Calculated properties

With PBEsol, we obtain for BiAuOS (Cmme, no. 67) a computed band gap E<sub>g</sub> of 0.00 eV.
Calculations on CuCd<sub>2</sub>P<sub>2</sub>O<sub>8</sub> (P-1, no. 2) with HSE06 yield a computed band gap E<sub>g</sub> of 3.97 eV.
Calculations on Rh4Bi3PS4 (R3) with HSE06 yield a computed band gap E<sub>g</sub> of 1.04 eV.
Calculations on Al<sub>3</sub>NiLa<sub>3</sub>Ge<sub>2</sub> (P-62m, no. 189) with v2-sregTM yield a computed band gap E<sub>g</sub> of 0.00 eV.
Calculations on the (001) surface of NiZnAs (P4/nmm) (11.0 Å film) with HSE06 yield a computed band gap E<sub>g</sub> of 0.00 eV.
With r2SCAN, we obtain for the (110) surface of Pb5S3Se2 (I4/mmm) (6.0 Å film) a computed band gap E<sub>g</sub> of 1.86 eV.
Calculations on Ru<sub>4</sub>NbY<sub>3</sub> (P4/mmm, no. 123) with vdW-DF-cx yield a computed band gap E<sub>g</sub> of 0.00 eV.
With HISS+SOC, we obtain for a (100)-oriented film of Pd<sub>2</sub>SrSi<sub>2</sub> (approx. thickness 8 Å, Zn instead of the outermost Pd) a computed band gap E<sub>g</sub> of 0.00 eV.
Calculations on the (001) surface of AgAu<sub>2</sub> (I4/mmm, no. 139) (6.1 Å thick) with optB86b-vdW yield a computed band gap E<sub>g</sub> of 0.00 eV.
With HSE06, we obtain for WCaO<sub>4</sub> (I4<sub>1</sub>/a, no. 88) a computed band gap E<sub>g</sub> of 5.74 eV.
Calculations on ordered Ta<sub>0.5</sub>Nb<sub>0.5</sub>CoP (Pmn2<sub>1</sub>, no. 31) with PBEsol yield a computed band gap E<sub>g</sub> of 0.00 eV.
Calculations on ordered ScP<sub>0.25</sub>As<sub>0.25</sub>Sb<sub>0.5</sub> (Imma, no. 74) with HSE06 yield a computed band gap E<sub>g</sub> of 0.00 eV.